* CeO2(111) with a hexagonal Si3N4(0001) overlayer: r2SCAN+rVV10 with HSE06 band edges VBO (Si3N4 relative to CeO2) 1.92 eV, CBO (Si3N4 relative to CeO2) 4.23 eV
* InGaZnO4(11-20) with an InS(010) overlayer: r2SCAN+rVV10 with HSE06 band edges VBO (InS relative to InGaZnO4) 2.29 eV, CBO (InS relative to InGaZnO4) 1.19 eV
* BaH2(100) with a Nd2O2S(01-11) overlayer: r2SCAN+rVV10 with HSE06 band edges (remark: 4f levels left out) VBO (Nd2O2S relative to BaH2) -0.343 eV, CBO (Nd2O2S relative to BaH2) -0.334 eV
* Ge(110) with a ZnCr2O4(110) overlayer, coincidence cell 2: r2SCAN+rVV10 with HSE06 band edges VBO (ZnCr2O4 relative to Ge) -2.10 eV, CBO (ZnCr2O4 relative to Ge) 1.48 eV